Calculated properties

Task: estimate the TASK result for Ge5Si2C (P3m1) (+1.5% uniaxial strain along [11-20], other dimensions held).
Answer: mean density of states in a window of roughly ±0.2 eV centred on E_F 0.054 states/eV per atom

Q: What does DFT-HSE06 give for TaN (Pm-3m)?
A: The mean density of states in a window of roughly ±0.2 eV centred on E_F is 0.592 states/eV per atom.

Task: estimate the DFT-HSE06 result for WTlOBr4 (C2/m) (+1.6% biaxial strain in the (100) plane, other dimensions held).
Answer: mean density of states in a window of roughly ±0.2 eV centred on E_F 0.513 states/eV per atom

Q: What does DFT-r2SCAN give for LaY2ZrO (P4/mmm)?
A: The mean density of states in a window of roughly ±0.2 eV centred on E_F is 1.022 states/eV per atom, the Drude ħω_p (rms average over x, y and z) is 3.540 eV, the ħω_p,ab is 3.354 eV, the c-axis Drude plasma frequency is 3.884 eV, the direction-averaged resistivity scaling figure of merit (ρ_0λ) is 14.74 10⁻¹⁶ Ω m² and the ρλ figure of merit for basal-plane transport is 18.70 10⁻¹⁶ Ω m².